DFT results

r²SCAN run on O substituting for N at the Σ7 (21-30) twin boundary in WC-type TaN, one solute per 0.90 nm² of boundary area (remark: not checked against measurements) finished: min E_seg vs. substitutional solute in bulk TaN (E_seg < 0: segregation favored) = -1.36 eV
ωB97M-V/SMD//B3LYP-D4 run on reaction SiH(SiH3)2-SiH3 + F⁻ (Si-Si cleavage, aqueous, Si cluster model), with 6 extra water molecules treated explicitly, 1 mol L⁻¹ etchant, direct pathway involving no adduct (remark: this method missed its lab check; no saddle was found, so a constrained structure stands in for it) finished: electronic energy of the first transition state relative to the separated reactants (Si-F forms and Si-Si breaks) = 59.2 kJ/mol
LAK on r²SCAN geometries run on amorphous indium gallium oxide with an atomic In:Ga ratio of 1:2, O atom (bonded to 1 In and 2 Ga; 2.91 Å from the defect) at interstitial H (charge -1; as a hydroxyl; nearest metals Ga at 2.5 Å, Ga at 2.6 Å, In at 2.8 Å, In at 3.0 Å and In at 3.1 Å) (remark: such values missed their lab check; a learned potential made the glass; metals trap two of the electrons, and in HSE06 such forms are almost never as stable as charge +1; includes a lasting rearrangement of the glass) finished: ¹⁷O C_Q = 5.25 MHz
PBEsol on HSE06 geometries run on beta-Ga2O3 (space group C2/m), F on O's site next to Fe on Ga's site, charge +1, spin 5/2, on the O site with 3 Ga at a mean 1.91 Å and the Ga site with 6 O at a mean 2.00 Å, about C1 symmetry, nucleus: F with 2 Ga at 1.92 to 2.20 Å and 1 Fe at 2.19 Å, part of the defect, 2.19 Å from the atom with the most spin finished: integrated spin magnetization in the atom's Voronoi volume = 0.049 electrons
r²SCAN run on amorphous gallium zinc oxide with an atomic Ga:Zn ratio of 2:1, O atom (bonded to 1 Ga and 3 Zn; 3.07 Å from the defect) at an O vacancy holding two H (charge +2; as one H on metal and a hydroxyl; the missing O was bonded to 2 Ga and 2 Zn; nearest metals Ga at 1.7 Å, Ga at 2.3 Å, Zn at 2.4 Å, Zn at 2.5 Å and Ga at 3.5 Å) (remark: such values missed their lab check; a learned potential made the glass) finished: ¹⁷O C_Q = -1.91 MHz, quadrupolar asymmetry = 0.57
r²SCAN run on amorphous In2O3, In atom (bonded to 6 O; 3.08 Å from the defect) at two interstitial H from a split H2 (charge 0; as one H on metal and a hydroxyl; the metals nearest to either H are In at 1.9 Å, In at 2.1 Å, In at 2.6 Å, In at 2.6 Å and In at 3.1 Å) (remark: not checked against measurements; a learned potential made the glass; includes a lasting rearrangement of the glass; with the core hole its sign may differ) finished: initial-state ΔBE(In 1s) vs. the In mean in the defect-free film = -0.29 eV, initial-state In 1s core-level binding energy shift relative to the same atom in the defect-free structure = -0.45 eV
HSE06 run on 4H-CSi, Sc–Sc defect pair (Sc_Si–Sc_Si), kk configuration on Si sites, total magnetic moment 1 μ_B for q = -1 and 0 μ_B for q = -2 (remark: the pair isn't bound at some charges) finished: mass-weighted displacement ΔQ between charge states -1 and -2 = 0.85 amu^½ Å, largest atomic displacement between the -1 and -2 charge states = 0.08 Å
r²SCAN run on zinc selenide (ZnSe), H in an interstitial position (H_i), total spin moment of 1 μB in the 0 charge state and 0 μB in the -1 charge state (remark: one charge is never the lowest (negative U)) finished: mass-weighted displacement ΔQ between charge states 0 and -1 = 7.98 amu^½ Å, largest atomic displacement between the 0 and -1 charge states = 0.61 Å
r²SCAN with HSE06 band edges run on Ge, I at a substitutional site (I_Ge) (remark: an unsure finite-size correction; spin-orbit coupling matters here, and is left out; a charge may not be stable; this method missed its lab check) finished: acceptor level (-1/0) above Ev = 0.74 eV, acceptor level (-1/0) below Ec = 0.02 eV
ωB97X-D3(BJ) run on transition state of the gas-phase abstraction Ru(EtCp)(dmpd) + F → Ru(cyclo[C(CHCH3)CHCHCHCH])(dmpd) + HF, doublet path; dmpd: 2,4-dimethylpentadienyl finished: bond-breaking C···H distance = 1.33 Å, Mayer bond order of the breaking C–H bond = 0.52, length of the developing fluorine–hydrogen bond = 1.20 Å, Mayer bond order of the forming F-H bond = 0.41
ωB97X-D3(BJ) run on gas-phase abstraction Rh(EtCp)(cod) + H → Rh(cyclo[C(CH2CH2)CHCHCHCH])(cod) + H2, cod: 1,5-cyclooctadiene finished: ΔSr(T = 298 K, P = 1 bar) = 28.2 J/(mol K), zero-point energy correction to the reaction enthalpy = -13.7 kJ/mol
RPBE run on diffusion of the interstitial H along the Σ3 (112)[1-10] symmetric tilt grain boundary in fluorite CoSi2 (remark: not checked against measurements) finished: Em along [1-10] = 0.36 eV, Em along [11-1] = 0.69 eV, excess migration barrier over bulk for the easiest direction = 0.15 eV, migration barrier in the easiest direction minus the bulk's, plus the segregation energy = -0.29 eV
ωB97M-V/SMD//B3LYP-D4 run on transition state in the aqueous cleavage of the Ge-Ge bond of Ge(GeH3)(OH)2-GeH3 (a cluster model of germanium) by HF, no further explicit waters, etchant at 1 mol/L, direct path with no adduct; at this point: Ge-F forms, Ge-Ge breaks and H transfer finished: Ge–Ge(leaving group) Wiberg bond index = 0.35, intrinsic atomic orbital (IAO) charge on the Ge center = 1.16 e, IAO atomic charge on the departing Ge atom = 0.38 e, Ge-F Wiberg bond order (forming bond) = 0.14
LC-ωPBE-D3(BJ)/SMD//B3LYP-D4 run on hydrolysis of the Si–Ge bond in the SiGe cluster model Si(GeH3)(OH)2-GeH3 by H2O in aqueous solution, extra explicit H2O: 4, medium: pure water, mechanism: associative (remark: this method missed its lab check; the change with temperature is unreliable; ωB97M-V's barriers for Ge and SiGe are far above those from measured etch rates) finished: lg(k/s⁻¹) per bond from Eyring theory in pure H2O at 80 °C = -1.3, lg(k/s⁻¹) per bond from Eyring theory in pure H2O at 160 °C = -0.5
r²SCAN run on zinc-blende Ge0.5Si0.5 (space group F-43m, cubic), substitutional W impurity at the Si site (W_Si), modeled as ordered, net defect charge -1 e, total spin 1/2 finished: W–Ge distance to the 4 nearest Ge neighbors = 2.45 Å
r²SCAN+rVV10 run on clean (110) surface of GaAs, reaction GeH4(g) → GeH3* + H* (dissociative adsorption; GeH3 goes to the Ga atom and H to the As atom) at two bonded surface atoms (bare Ga and bare As), surface supercell of 1.35 nm² finished: Ge-Ga bond length of the newly formed bond in the product = 2.43 Å, H-As bond length of the newly formed bond in the product = 1.56 Å
r²SCAN run on ordered Mg0.125Zn0.875Se (space group F-43m, cubic), B in an interstitial position (B_i), alloy with an ordered atomic arrangement (remark: the guest may have taken a host atom's site) finished: nearest-neighbour B–Se distance, charge state +3 = 2.10 Å
LC-ωPBE-D3(BJ)/SMD//B3LYP-D4 run on aqueous Si-N acid hydrolysis of Si(NH2)3-NH2 (SiN cluster model) with H3O⁺, 4 additional explicit water molecules, 1 M etchant, associative mechanism (remark: this method missed its lab check) finished: relative Gibbs energy of the post-reaction complex (25 °C, separated reactants as zero) = -136.9 kJ/mol
r²SCAN run on zinc-blende ZnS (space group F-43m), P on S's site, net spin 0 μB at charge +3 and 1 μB at charge +2 (remark: it has rearranged away from the named sites; one charge is never the lowest (negative U); one vibration describes it poorly; one charge would lose its carrier to a band; such values missed their lab check) finished: effective phonon energy at charge +3, +3/+2 configuration coordinate = 30 meV, SHR in charge state +2, from the geometry of charge state +3 = 100, effective phonon energy at charge +2, +3/+2 configuration coordinate = 22 meV, FWHM at 0 K of the luminescence from electron capture by a centre of charge +3 = 0.34 eV
PBEsol + harmonic transition-state theory on rescaled r²SCAN geometries and vibrations run on additional F atom in a-Cu50Ta50, mean across supercells, quantum tunneling not included (remark: not checked against measurements; for H in metallic glasses such barriers are mostly above the measured ones; a learned potential made the glass; may be off by several orders of magnitude) finished: log₁₀(D/m² s⁻¹) at 25 °C = -31.6, log₁₀(D/m² s⁻¹) at 100 °C = -26.6, log₁₀(D/m² s⁻¹) at 400 °C = -17.7
PBEsol ΔSCF on HSE06 geometries run on amorphous HfO2 on an amorphous In3GaZn2O8 substrate, O atom (bonded to 3 Hf at 2.13 to 2.23 Å; 2.4 Å from the defect's centre; 2.5 Å into the amorphous HfO2 from the interface) at an O vacancy (charge 0; 0.4 Å into the amorphous HfO2 from the interface) in a stack (remark: atoms' shifts narrowly missed their lab check; one small model of the interface) finished: O 1s chemical shift from the average binding energy in the bulk-like region of the amorphous HfO2 in the absence of the defect = -0.11 eV, O 1s ΔBE (initial-state part, ref. mean BE inside a-HfO2 without the defect) = 0.09 eV, O 1s CLS, screening part (ref. mean line inside defect-free a-HfO2) = -0.20 eV
r²SCAN run on ScAl (space group Pm-3m), Ca on Al's site, rich limits set by the pure elements or spontaneous vacancies, ignoring other compounds (remark: not checked against measurements) finished: heat of solution of bulk calcium at the Sc-rich limit = 1.21 eV, heat of solution of bulk calcium at the Al-rich limit = 2.19 eV
ωB97M-V//r²SCAN+rVV10 run on crystalline MnCl2 (space group R-3m), etch reaction MnCl2(s) + 2 HBr(g) → MnBr2(g) + 2 HCl(g) (remark: only r2SCAN+rVV10 has a lab check's verdict) finished: overall reaction energy per atom removed = 2.23 eV
rev-vdW-DF2 run on Hf(HF)(NH)F adsorbate on the Hf/N-terminated HfN(100) facet (remark: some starts fell apart, so it may be short-lived) finished: q_Bader(ads) = -0.58 e, work function change upon adsorption at one adsorbate per 1.03 nm² = 0.36 eV, highest harmonic wavenumber of the adsorbate = 3442 cm⁻¹
harmonic transition-state theory on r²SCAN+rVV10//rev-vdW-DF2 run on the reaction CuO(iPr-amd)* → CuO* + iPr-amd* on Cu(111), iPr-amd: N,N'-diisopropylacetamidinate (remark: the same calculation in rev-vdW-DF2 missed its lab check on barriers; the saddle has no imaginary mode on a rigid slab) finished: log10(k1/s⁻¹), forward step, T = 200 °C = 3.7, log10(k1/s⁻¹), forward step, T = 300 °C = 5.3, log10(k1/s⁻¹), forward step, T = 400 °C = 6.4, base-10 logarithm of the per-site reverse rate constant in s⁻¹ at 300 °C and unit coverages = 11.8
harmonic transition-state theory on RPBE//rev-vdW-DF2 run on the reaction Ni(CH2CHCH2)(Cp)* → Ni(cyclo[CCHCHCHCH])(CH2CHCH2)* + H* on Al/Ni-terminated NiAl(110) precovered with 5.3 CH3 per nm², 0.94 nm² cell (remark: may be too fast, as any rise to the separated fragments isn't counted) finished: base-10 logarithm of the reaction probability per incident gas molecule at 300 °C, if not blocked by the layer = -19.9
HSE06 run on HfO2/SiO2 (IL)/Si(001), Hf atom (bonded to 5 O at 1.98 to 2.25 Å; 2.0 Å from the defect's centre; 2.7 Å into the amorphous HfO2 from the SiO2/HfO2 interface nearest the channel's upper face) at an O vacancy (charge 0; 3.5 Å into the amorphous HfO2 from the SiO2/HfO2 interface nearest the channel's upper face) in a stack (remark: one small model of the interface) finished: IAO-derived net atomic charge q(Hf) in the ground state = 1.22 e
rev-vdW-DF2 run on CH3OH* → CH2OH* + H* on Ir(111) at an hfac precoverage of 1.9 nm⁻², 1.61 nm² cell, hfac: hexafluoroacetylacetonate finished: C-H separation at the saddle point for the dissociating bond = 1.47 Å, rigid-slab imaginary frequency at the first-order saddle point, given as a positive number = 740 cm⁻¹, net QTAIM charge on the adsorbate in the transition state = 0.19 e, ΔZPE‡ (forward) = -0.14 eV
ωB97M-V//ωB97X-D3(BJ) run on reaction of AlCl3 with PH3 to form Al(PH2)Cl2 and HCl in the gas phase (remark: this method missed its lab check on activation energies; the saddle lies below the separated products) finished: singlet TS enthalpy relative to isolated reactants (T = 298 K) = 93.5 kJ/mol
LAK on r²SCAN geometries run on GaAlAs2 (P-4m2) with Te on 3.12% of the As sites (6.8×10²⁰ cm⁻³), ordered alloy, periodic array of neutral dopants, at the undoped r2SCAN lattice, no spin-orbit coupling (remark: not checked against measurements) finished: Fermi velocity relative to that of the undoped band, corrected for supercell zone folding = 1, unfolded spectral weight at the Fermi level = 98 %, proportion of the band's wavefunction weight on Te sites at E = EF = 2.9 %, percentage contribution of the replaced atom to the undoped band at the Fermi level = 1.1 %
RPBE run on cobalt silicide (CoSi) (space group P213, cubic), B20 structure, (001)[010] slip system sheared, remaining stresses relaxed finished: true stress in shear at 16.7% strain = 14.3 GPa, true stress in shear at 17.5% strain = 14.2 GPa, true stress in shear at 18.4% strain = 13.7 GPa, true stress in shear at 19.2% strain = 13.0 GPa, true stress in shear at 21% strain = 10.3 GPa
PBEsol on r²SCAN+rVV10 geometries run on free-standing fluorite-type CeO2 (Fm-3m) nanosheet with (111) faces and 5 cation layers, adsorbate density 3 HCl/51 Å² on each face (remark: not checked against measurements) finished: surface formation energy (mean of both faces, relative to the crystal and free HCl at 0 K) = -0.13 J/m2, energy referenced to the cubic fluorite bulk (Fm-3m) and gaseous HCl at 0 K = -42.1 meV per cation, adsorption energy per HCl relative to the bare film (negative if favorable) = -1.018 eV